Calculated properties

HSE06 gives VNiAs (Pnma) (remark: doubtful: it includes the strain energy of another functional's geometry) an E_form of -0.51 eV per atom.
SevenNet-l3i5 (machine-learned potential) gives AgPt3 (Pmm2, orthorhombic) an E_form of 0.03 eV per atom.
HSE06 gives Ge4Ni (P3_121, trigonal) an E_form of 0.06 eV per atom.
r²SCAN+D3(BJ) predicts that C2H4As4 (Cc, monoclinic) has an E_form of 0.08 eV per atom.
r²SCAN+rVV10 gives Nb4WSe10 (R3m) an E_form of -0.91 eV per atom.
r2SCAN gives Cd5SeSnTe5 (Cm, monoclinic) an E_form of -0.42 eV per atom.
r2SCAN gives AgIn6Ni4Pd (P2/m, monoclinic) an E_form of -0.21 eV per atom.
PBEsol+D3(BJ) gives HgBeS2 (R3m) an E_form of -0.59 eV per atom.
PBEsol gives AuCl6CuK2 (I4/mmm, tetragonal) an E_form of -1.09 eV per atom.
SevenNet-0 (machine-learned potential) gives Ga9Mn3Y (C2/m, monoclinic) an E_form of -0.26 eV per atom.
BEEF-vdW gives CdPSb (C2, monoclinic) an E_form of -0.01 eV per atom.
PBEsol predicts that TiTaWCo (F-43m) has an E_form of -0.15 eV per atom.
PBEsol predicts that FeMo4W5 (P4/mmm, tetragonal) has an E_form of 0.04 eV per atom.
r2SCAN gives Ba2SSeSnTe2 (Immm, orthorhombic) an E_form of -1.38 eV per atom.
HSE06 predicts that Nb5AlC2 (P-6m2) (remark: doubtful: it includes the strain energy of another functional's geometry) has an E_form of -0.52 eV per atom.
r²SCAN+D3(BJ) gives NbS4Te2W2 (P3m1, trigonal) (remark: doubtful: it includes the strain energy of another functional's geometry) an E_form of -0.73 eV per atom.
PET-OMat-S (machine-learned potential) gives Fe3MnP4 (Pmm2, orthorhombic) an E_form of -0.22 eV per atom.
r2SCAN predicts that Y3Zn4Al2 (C2/m) has an E_form of -0.50 eV per atom.
PBEsol predicts that CNdPRu2 (Cmcm, orthorhombic) has an E_form of -0.68 eV per atom.
PET-MAD-S 1.6 (machine-learned potential) predicts that C2TaV2 (Immm, orthorhombic) has an E_form of -0.66 eV per atom.
r²SCAN-L predicts that HgSe2Sn (Cm, monoclinic) has an E_form of -0.19 eV per atom.
PBEsol predicts that BeCaHN (P3m1, trigonal) has an E_form of -0.71 eV per atom.
PBEsol gives Al3AsInSb3 (P3m1, trigonal) an E_form of -0.13 eV per atom.
r²SCAN+rVV10 predicts that Ba2O6SnTa (P4/mmm, tetragonal) has an E_form of -2.88 eV per atom.
PET-OMat-S (machine-learned potential) gives CsTlCu2Br4 (I222) an E_form of -0.92 eV per atom.
WC gives HfOSc2 (P6_3/mmc, hexagonal) (remark: doubtful: it includes the strain energy of another functional's geometry) an E_form of -1.54 eV per atom.
r2SCAN gives N2NbY (P3m1, trigonal) (ordering with P3m1 symmetry, 12% of pairs unlike) an E_form of -1.48 eV per atom.
PBEsol predicts that Hg6MgSe5Te2 (R3m, rhombohedral) has an E_form of -0.28 eV per atom.
r²SCAN+rVV10 predicts that MoPt2Se5Te (P3m1) has an E_form of -0.37 eV per atom.
LDA gives Y2Cu2Te (P-6m2) (remark: doubtful: it includes the strain energy of another functional's geometry) an E_form of -0.70 eV per atom.
LDA predicts that Al2WZn (I-4m2, tetragonal) has an E_form of -0.11 eV per atom.
r²SCAN+rVV10 gives CHf6O2 (P-31m, trigonal) an E_form of -1.51 eV per atom.